| compound | space group | system | functional | remark | result |
|---|---|---|---|---|---|
| gas-phase dissociative electron attachment e⁻ + CH2=CF → CF⁻ + CH2 | - | parent molecule: 1-fluorovinyl radical | r²SCAN-D4//ωB97X-D3(BJ) | not checked against measurements | thermochemical threshold at 0 K 4.66 eV |
| amorphous Al2O3 with 7.2 OH per nm² | - | Si atom (bonded to 2 H and 2 N) of intact adsorbed SiH2(NMe2)2, coverage 0.90 per nm² | r²SCAN+rVV10 | one small patch, and a learned potential made the glass; the surface is metastable, as it has a lower form | d_Si-H 1.47 angstrom; shortest Si–N bond length 1.71 angstrom; longest Si–N bond 1.81 angstrom; height relative to the topmost heavy atom of the surface before adsorption 0.3 angstrom |
| monoclinic HfO2 | P21/c | Si on Hf's site next to a vacancy of Hf, charge -3, spin 1/2, about C1 symmetry | r²SCAN on HSE06 geometries | - | total hafnium spin population -0.03 electrons; total oxygen spin population 1.03 electrons; total silicon spin population 0.00 electrons |
| HF adsorbed on bare monoclinic ZrO2(001) | - | coverage 0.93 per nm², reacted: split into F (on Zr) and H (on O), 1 F-H bond opened | RPBE-D3//r²SCAN+rVV10 | not checked against measurements; the surface is metastable, as it has a lower form | reactive adsorption energy from the gas (negative if exothermic) -2.45 eV |
| one iridium atom on an unsupported, defect-free monolayer of 1T-ZrS2 | - | where it lands | r²SCAN+rVV10 | - | Bader partial charge of iridium -0.08 e; Hirshfeld spin moment of Ir 0.54 μB; N↑ − N↓ 1 μB; d_min(Ir–S) 2.27 angstrom; d_min(Ir–Zr) 2.82 angstrom |
| CCC adsorbate on Ru(0001) | - | - | optB88-vdW//rev-vdW-DF2 | the same calculation in rev-vdW-DF2 missed its lab check | formation energy (reference species: CH4(g), H2(g)) 4.45 eV |
| the gas-phase reaction cyclo[CH(CH2CH3)CH2CH2CH2CH2CH2] → cyclo[CH(CH2)CH2CH2CH2CH2CH2] + CH3 | - | - | CCSD(T)//PBE0-D3(BJ) | not checked against measurements | heat of reaction, ΔH, at 298 K 369.4 kJ/mol |
| an isolated pair of neutral Zn and Hg atoms | - | lowest electronic state found, relative to the separate atoms | scalar-relativistic LDA | not checked against measurements | interaction energy at a separation of 0.35 Å 8340.5 eV; interaction energy at a separation of 0.4 Å 5704.5 eV; interaction energy at a separation of 0.45 Å 4030.2 eV; interaction energy at a separation of 0.5 Å 2895.6 eV; interaction energy at a separation of 0.6 Å 1522.6 eV; interaction energy at a separation of 0.7 Å 846.4 eV |
| tetragonal (P42/nmc) Hf0.5Zr0.5O2 co-doped with Y on 6.25% and Gd on 6.25% of the cation sites, with compensating vacancies on 3.12% of the O sites | - | stress-free, one quasi-random Hf14Zr14Y2Gd2O62 cell | LDA | the same calculation in r2SCAN+rVV10 missed its lab check; the tetragonal cell is distorted, and is tetragonal only on average; nearer to cubic than to tetragonal | total energy relative to the ferroelectric orthorhombic phase (Pca21) -41.6 meV per formula unit |
| the gas-phase reaction AlH(N(CH3)2)2 → AlH(N(CH3)2)(CH3N) + CH3 | - | - | ωB97M-V//PBE0-D3(BJ) | not checked against measurements | heat of reaction, ΔH, at 298 K 360.9 kJ/mol |
| In-Ga-O in the amorphous phase (In:Ga at. ratio 2:1) | - | O atom (bonded to 2 In and 1 Ga; 2.80 Å from the defect) at interstitial H (charge -1; as H on metal; nearest metals In at 1.9 Å, In at 1.9 Å, In at 2.8 Å, In at 3.0 Å and In at 3.3 Å) | LAK on r²SCAN geometries | such values missed their lab check; a learned potential made the glass; usually not the lowest form at this charge; includes a lasting rearrangement of the glass | ¹⁷O quadrupole coupling C_Q (eQV_zz/h) 3.28 MHz |
| substitutional La_Hf defect at the (100) 180° domain wall of Pca2_1 Hf0.5Zr0.5O2 | - | with the tetragonal pattern reversed and the polar layers in register, cations ordered in planes that alternate along c, charge -1, defect at (0, 0, 0) of the non-polar parent's cell, one defect per 51 Å² of wall, wall moving with oxygen crossing the cation plane | r²SCAN on r²SCAN+rVV10 geometries | not checked against measurements; the wall slides freely from some places; uncorrected for its images' field, which can attract the wall | Ea for domain-wall motion past the defect (overall, easy direction) 0.483 eV; overall migration barrier of the domain wall past the defect in the harder direction 0.551 eV |
| hexagonal PbGa5Ba5 | P-6m2 | r2SCAN structure | HSE06 | - | (ρ₀λ)_a, constant mean free path 34.4 ×10⁻¹⁶ Ω m²; resistivity–mean free path product for transport along c, constant-λ approximation 44.5 ×10⁻¹⁶ Ω m²; ρλ product (constant mean free path, from the direction-averaged conductivity) 37.2 ×10⁻¹⁶ Ω m² |
| In-Zn-O in the amorphous phase (In:Zn at. ratio 1:2) | - | O atom (bonded to 2 In and 2 Zn; 2.94 Å from the defect) at an O vacancy holding two H (charge +2; as one H on metal and a hydroxyl; the missing O was bonded to 2 In and 2 Zn; nearest metals Zn at 1.9 Å, In at 2.0 Å, In at 2.3 Å, Zn at 3.0 Å and Zn at 3.5 Å) | HSE06 on r²SCAN geometries | such values missed their lab check; a learned potential made the glass; the sign means little, as η is near 1 | ¹⁷O quadrupole coupling C_Q (eQV_zz/h) -2.94 MHz |
| the reactant complex of the gas-phase ligand exchange Rh(C2H4)2Cp + AlCl3 → Rh(C2H4)2Cl + AlCpCl2 | - | singlet | ωB97X-D3(BJ) | - | Rh–C separation for the bond that undergoes scission in the reaction 2.19 angstrom; Rh-C MBO (bond broken on reaction) 2.25; Al–Cl separation for the bond that undergoes scission in the reaction 2.15 angstrom; Al-Cl MBO (bond broken on reaction) 1.05; distance between the Rh and Cl atoms that become bonded in the reaction 3.76 angstrom; rhodium-chlorine bond order from Mayer analysis for the bond that the reaction forms 0.03 |
| In-Zn-O in the amorphous phase (In:Zn at. ratio 1:5) | - | O atom (bonded to 1 In and 3 Zn; 3.54 Å from the defect) at an O vacancy (charge +2; the missing O was bonded to 4 Zn; nearest metals Zn at 2.1 Å, Zn at 2.5 Å, Zn at 2.6 Å, Zn at 2.7 Å and Zn at 3.7 Å) | LAK on r²SCAN geometries | such values missed their lab check; a learned potential made the glass; includes a lasting rearrangement of the glass | ¹⁷O quadrupole coupling C_Q (eQV_zz/h) 3.26 MHz |
| dissociation step MoO(OH)(a) → MoO(a) + OH(a) on the Si-terminated (10-11) slab of hexagonal MoSi2 | - | - | rev-vdW-DF2 | the barrier may be far too high, as the path may not begin at the reactant's lowest pose | length of the breaking Mo-O bond in the transition state 2.96 angstrom; abs(ν_imag) at the TS, rigid slab 135 cm^-1; net QTAIM charge on the adsorbate in the transition state -1.57 e; zero-point energy contribution to the forward activation barrier -0.03 eV |
| wurtzite BeO | - | Mo(i) | r²SCAN with HSE06 band edges | a lower state may be missing; less sure for a partly filled d or f shell; an unsure finite-size correction; the carriers may be the host's own; a charge may not be stable; the host's gap may be too narrow; the guest may have taken a host atom's site | (+5/+4) thermodynamic transition level above the valence band edge 0.76 eV; (+5/+4) thermodynamic transition level below the conduction band edge 8.81 eV |
| diamond (C) | - | Si(i), charge -1, 1 unpaired electron, no free-carrier scattering | HSE06 (partly with r²SCAN force constants) + T-matrix and Boltzmann transport | the same calculation in r2SCAN missed its lab check on dopants that give free carriers; leaves out scattering by the defect's spin or reorientation; rough, as it's largely extrapolated to long waves; from a small supercell, whose images affect the defect strongly | κ_lat(300 K) at a defect concentration of 1×10²¹ cm⁻³ 203 W/m·K |
| clean W(110) | - | reaction Mo(NtBu)2(NMe2)2 → Mo(NtBu)(NMe2)2* + NtBu* (Mo(NtBu)2(NMe2)2 = bis(tert-butylimido)bis(dimethylamido)molybdenum) at a full inhibitor layer of acetylacetone (enol) (bound by Hacac → C5H7O2* + ½ H2; 2.7 per nm²), less one molecule per cell,, 1.48 nm² cell | r²SCAN+rVV10 | not checked against measurements; the inhibitors move aside, over an unknown barrier | transition-state energy relative to the separated reactants 0.70 eV; activation barrier from the adsorbed state 1.57 eV; change in transition-state energy on inhibition, inhibited minus uninhibited, most favourable site on each surface 5.88 eV; ΔEr for forming the adsorbed products from the non-interacting reactants -0.26 eV |
| In-Ga-Zn oxide (amorphous, 3:1:2 metal atomic ratio) | - | In atom (neighbours O at 2.10, 2.10, 2.10, 2.13 and 2.24 Å; nearest metal Zn at 3.10 Å; 4.71 Å from the defect) at an O vacancy (charge +1; the missing O was bonded to 2 In and 1 Ga; nearest metals Ga at 1.7 Å, In at 2.1 Å, In at 2.4 Å, Ga at 3.4 Å and Zn at 3.5 Å) | r2SCAN | a learned potential made the glass; this form is never the stable one in HSE06 | spin-up minus spin-down s-electron count in the atomic PAW sphere 0.004 electrons; p-projected spin density integrated over the atomic PAW sphere 0.004 electrons; on-site d spin population (PAW sphere) 0.001 electrons |
| interstitial hydrogen near the interface between amorphous HfO2 and the underlying amorphous In3GaZn2O8 | - | 0.8 Å into the amorphous In3GaZn2O8 from interface 2, bonded to 1 O at charge +1, bonded to 1 In at charge -1, Fermi level at the VBM of amorphous In3GaZn2O8, against H2 molecules | r2SCAN | one site in one model; not checked against measurements | formation energy of the defect with charge q = +1 -2.08 eV; formation energy of the defect with charge q = -1 3.24 eV |
| wurtzite Al0.67Sc0.33N(0001) film sandwiched between C-terminated TaC(111) electrodes under short-circuit conditions | - | 8 cation planes thick, ordered alloy with zigzag chains of the rarer cation, rock-salt TaC strained to fit the film, abrupt single-domain model | TASK on r²SCAN+rVV10 geometries | the same calculation in HSE06 missed its lab check | electron Schottky barrier height with polarization pointing away from the interface 2.25 eV; electron barrier height for polarization directed toward the interface 2.72 eV; hole barrier height for polarization directed away from the interface 1.77 eV; Φp (P pointing toward the interface) 1.30 eV |
| gas-phase reaction Si(nPr)4 → Si(nPr)3 + nPr | - | - | a collision-limit estimate on r²SCAN-D4//PBE0-D3(BJ) | not checked against measurements | common logarithm of an upper bound on the high-pressure-limit rate constant in s⁻¹ at 200 °C -15.9; common logarithm of an upper bound on the high-pressure-limit rate constant in s⁻¹ at 300 °C -9.4; common logarithm of an upper bound on the high-pressure-limit rate constant in s⁻¹ at 400 °C -4.8 |